First-principles data

crystal; symmetry; system; method; remark; result
SiOCH3 adsorbed on Si-terminated ZrSi2(021) (axes c < a < b); -; -; rev-vdW-DF2; -; "shortest bond from adsorbate Si to surface Si 2.40 Å; minimum adsorbate–surface Si–Zr distance 2.94 Å; C–H bond length in the adsorbate 1.10 Å; C–O bond length in the adsorbate 1.43 Å; O–Si bond length in the adsorbate 1.65 Å"
InGaZnO4; P2/m, #10; antisite Zn on the Ga sublattice neighboring Si substituting for Ga, ordered cation arrangement, net magnetization 1 μB (q = +1), 0 μB (q = 0); r2SCAN; one charge would lose its carrier to a band; "generalised configuration coordinate offset ΔQ between the +1 and 0 charge states 0.88 amu^½ Å; maximum atomic displacement between charge states +1 and 0 0.06 Å"
the gas-phase protolysis SiH2Br2 + H2 → SiH3Br + HBr; -; -; transition-state theory with Eckart tunneling on ωB97M-V//ωB97X-D3(BJ); this method missed its lab check on rates; "log₁₀ of the rate coefficient in cm³ molecule⁻¹ s⁻¹ at 100 °C in the high-pressure limit -41.4; log₁₀ of the rate coefficient in cm³ molecule⁻¹ s⁻¹ at 200 °C in the high-pressure limit -35.1; log₁₀ of the rate coefficient in cm³ molecule⁻¹ s⁻¹ at 300 °C in the high-pressure limit -31.0; log₁₀ of the rate coefficient in cm³ molecule⁻¹ s⁻¹ at 400 °C in the high-pressure limit -28.1"
hydroxylated α-Al2O3(0001) surface with 15.3 bridging OH groups per nm²; -; "band of the bend of OH bonded to two Al (the highest in wavenumber of 3 such; 2 modes per cell) at the reacting site after the step Ru(dmbd)(CO)3 → Ru(dmbd)(CO)2* + CO (dmbd = 2,3-dimethylbutadiene), A_cell = 1.4 nm²"; PBEsol; "such values missed their lab check in r2SCAN+rVV10; the product may have lower forms"; intensity-weighted band centre (harmonic) 896 cm⁻¹
a-InGaZnO (In:Ga:Zn = 3:2:1); -; "O atom (bonded to 1 In and 2 Ga; 3.16 Å from the defect) at an O vacancy holding one H (charge +1; as H on metal; the missing O was bonded to 1 In, 1 Ga and 1 Zn; nearest metals Ga at 1.8 Å, Zn at 1.9 Å, In at 2.3 Å, Ga at 3.2 Å and Ga at 3.5 Å)"; HSE06 on r²SCAN geometries; "such values missed their lab check; a learned potential made the glass"; electric quadrupole coupling constant C_Q of the O-17 nucleus 4.98 MHz
SiHCl3* → SiHCl2* + Cl* on CoSi(100) (Co/Si-terminated) with 0.6 nm⁻² of preadsorbed 1,4-diisopropyl-1,4-diazabutadiene; -; 1.56 nm² cell, iPr-dad: 1,4-diisopropyl-1,4-diazabutadiene; harmonic transition-state theory on RPBE//rev-vdW-DF2; -; "log10 of the rate constant of the forward reaction in s⁻¹ at 200 °C 6.7; log10 of the rate constant of the forward reaction in s⁻¹ at 300 °C 7.8; log10 of the rate constant of the forward reaction in s⁻¹ at 400 °C 8.6; 300 °C reverse rate constant per site at unit coverages, log10(k/s⁻¹) 7.3; log10 of the probability of reaction per impinging gas molecule at 300 °C, provided the layer does not block it -4.3"
InN; P63mc; wurtzite structure, in shear on (0001) along [2-1-10], other stresses relaxed; r2SCAN; -; lowest Christoffel eigenvalue ρv² over all propagation directions at 24.5% shear strain 9.1 GPa
InMe3 adsorbed on hydroxylated MgO(111), with 13.1 bridging OH per nm²; -; adsorbed as the whole molecule, 1.09 per square nanometre; r²SCAN+rVV10; not checked against measurements; adsorbate binding energy E_b (more negative = stronger binding) -1.16 eV
fluorinated β-Ga2O3(010), with 11.6 F per nm²; -; ligand transfer F* + SiH2Cl2 → Cl* + SiH2FCl, which hands Cl to a top Ga atom (originally bonded to 3 F and 2 O), 1.37 nm² cell; HSE06-D3(BJ)//r²SCAN+rVV10; "not checked against measurements; the ligand ends on another atom; the surface is metastable, as it has a lower form"; "reaction energy ΔE = E(separated products) − E(separated reactants) -0.81 eV; energy of the desorbed gaseous product relative to its adsorbed state 0.13 eV"
reaction W((CH3)3CN)2(N(CH3)2)2(g) → W(s) + 2 CH3C(CH2)CH3(g) + 4 HCN(g) + 5 H2(g); -; -; r²SCAN+rVV10//rev-vdW-DF2; this method missed its lab check, putting depositions too far uphill; "ΔE_el for the reaction 10.14 eV; reaction free energy at 200 °C with each gas at 1 bar 1.78 eV; reaction free energy at 300 °C with each gas at 1 bar 0.35 eV; reaction free energy at 400 °C with each gas at 1 bar -1.10 eV"
one substitutional Br at a first-layer Si site on Si/Ti-terminated TiSi2(131) (C54 structure); -; lattice parameters a < b < c, Br moves off the lattice site on relaxation; BEEF-vdW on rescaled rev-vdW-DF2 geometries; the same calculation in rev-vdW-DF2 missed its lab check on pure metals; "substitutional formation energy E_f (μ_Br from gaseous HBr minus 1/2 H2, μ_Si from bulk solid Si) -1.68 eV; energy of segregation from the corresponding site 4.6 Å deep to this site (negative if favorable) -3.83 eV"
Si; Fd-3m, #227; substitutional Ag on the Si site at the interstitial-type Frank partial dislocation, Burgers vector 1/3⟨111⟩, line along ⟨110⟩, fault plane (111), core structure: 5/7 ring, with every atom fourfold, one defect per 15.4 Å of line; r2SCAN; this method missed its lab check; "E_b to the dislocation (E_b > 0 attractive), E_F at midgap, q_core = -1, q_bulk = 0 2.25 eV; binding energy to the dislocation in charge state -1 (positive = attractive) 2.41 eV"